DFT results

formula	space group	case	theory	remark	result
monoclinic Ag₄CuNiSn₂	Pm, No. 6	uniaxial strain ∥ [100]: +0.5%	BLYP	doubtful: it relaxed to a cell whose proportions differ from the given one's by over 8%	electronic density of states near the Fermi level (within about 0.2 eV) 0.394 states/eV per atom; E_strain 0.060 meV per atom; uniaxial stress σ (positive in tension) 0.181 GPa
tetragonal WAs₂	I4/mcm, No. 140	lattice fixed to that of WSb₂	rev-vdW-DF2	-	electronic density of states near the Fermi level (within about 0.2 eV) 0.789 states/eV per atom
monoclinic Sr₂IrCd₂	C2/m, No. 12	-	r²SCAN+D3(BJ)-ATM+SOC	-	electronic density of states near the Fermi level (within about 0.2 eV) 0.474 states/eV per atom
Nb2CrRh	P4/mmm	-	r²SCAN+SOC	-	electronic density of states near the Fermi level (within about 0.2 eV) 0.726 states/eV per atom
InVF6	Fm-3m	on the lattice of LuVF6	DFT (PBEsol)	doubtful: the average over energy may be far from the value at the Fermi level itself, and can even change the other way	electronic density of states near the Fermi level (within about 0.2 eV) 1.013 states/eV per atom
hexagonal LiYbCd	P6̄m2, No. 187	uniaxial strain ∥ [112̄0]: -4.5%	rMS-RPBEl	-	electronic density of states near the Fermi level (within about 0.2 eV) 0.670 states/eV per atom
Pt7Ge	Fm-3m	-	DFT (r2SCAN)	-	electronic density of states near the Fermi level (within about 0.2 eV) 1.053 states/eV per atom; arithmetic mean of the Voigt and Reuss shear moduli 47.74 GPa; Young's modulus (Voigt–Reuss–Hill average) 134.7 GPa; second-order elastic constant C11 310.3 GPa; second-order elastic constant C12 222.1 GPa; second-order elastic constant C44 50.35 GPa
orthorhombic NbMoTe₄	Amm2, No. 38	uniaxial strain ∥ [100]: +1.6%	rev-vdW-DF2	-	electronic density of states near the Fermi level (within about 0.2 eV) 0.602 states/eV per atom; E_strain 1.933 meV per atom; uniaxial stress σ (positive in tension) 1.559 GPa
trigonal Ti₅Cu₃Pt₂	P3m1, No. 156	-	DFT (LDA)	-	electronic density of states near the Fermi level (within about 0.2 eV) 0.894 states/eV per atom
orthorhombic Nb₆MoRu	Pmmm, No. 47	-	DFT (r2SCAN)	-	electronic density of states near the Fermi level (within about 0.2 eV) 0.647 states/eV per atom
Cu7Sn	Fm-3m	-	WC	-	electronic density of states near the Fermi level (within about 0.2 eV) 0.303 states/eV per atom
trigonal ordered PtS₁.₅Te₀.₅	P3m1, No. 156	-	DFT (LDA)	doubtful: it relaxed to a cell whose proportions differ from the given one's by over 8%	electronic density of states near the Fermi level (within about 0.2 eV) 0.278 states/eV per atom